At the MS0 level, BeHg3Te4 (beryllium mercury telluride) [I-42m] shows a calculated direct gap Eg,dir of 0.226 eV.